First-principles data

D03-type V3Al, element: N
functional: r²SCAN
mean binding energy of N in the voids: 2.08 eV per atom
swelling on filling with N: 3.6 %
energy above rivals once filled with N: 142 meV per atom
size of the change of volume for each N atom added: 2.0 Å³
mean binding energy of the N that fills it: 2.08 eV